{"formula": "interstitial C defect in the near-interface region of a SiO2/4H-SiC(11-20) stack", "case": "in SiO2 (amorphous), d = 4.6 Å from interface 2, bonded neighbours 1 O + 1 Si and 1 O + 2 Si in charge states +2 and -2, respectively", "xc": "HSE06", "remark": "one site in one model; includes a wider rearrangement of the stack; not converged with the cell's size; this method missed its lab check; includes rebonding", "vertical -1 → 0 trap level referenced to the VBM of 4H-SiC [eV]": 0.19, "E(q = 0, geometry of q = -1) − E(q = 0, relaxed geometry) [eV]": 2.44, "offset ΔQ of the potential energy minima in the configuration coordinate diagram, 0/-1 [amu^½ Å]": 14.2}